Calculations on beta-O7Si2Y2 with SCAN yield a CBM effective mass of 0.54 mₑ.
Calculations on tetragonal AlN4Sc2Y (I4/mmm) (-2.4% strain applied along the [001] axis) with PBE yield a theoretical direct band gap of 0.353 eV.
Calculations on CsCl-type AuZn (under biaxial strain of -1% in the (001) plane) with PBE yield a frequency of the lowest Γ-point optical mode (negative values denote imaginary frequencies) of 127.5 cm^-1.
Calculations on In2BAsSb2 (P3m1) with PBE yield a K0 of 49 GPa.
With PBE, we obtain for rhombohedral AlIn3O6 (R3) (under biaxial strain of +1.6% in the (0001) plane) a mean atomic volume of 12.2 Å3/atom.
With PBE, we obtain for hexagonal AgIn (P-6m2) (+4.5% biaxial (0001) strain at constant perpendicular cell length) a frequency of the lowest Γ-point optical mode (negative values denote imaginary frequencies) of 55.91 cm^-1.
Calculations on hexagonal SZn (P6422) with HSE06@PBE yield a theoretical E_gap of 2.83 eV. As measured, SZn (phase not stated) has a band gap of 3.6 eV (bulk).
With PET-MAD-S 1.6 (machine-learned potential), we obtain for TiHfSi (P63/mmc) a VRH shear modulus G of 71.10 GPa, a polycrystalline Young's modulus (Hill) of 179.8 GPa, a C11 of 229.8 GPa, a C12 of 104.9 GPa, a C13 of 67.50 GPa and a C33 of 213.1 GPa.